Calculated properties

[PBE] Al4MgO8Zn (space group #216), keeping the MgZnGa4O8 lattice: mean distance to the nearest neighbour = 2.002 Å, mean distance from the Al site to its 6 nearest neighbours = 1.995 Å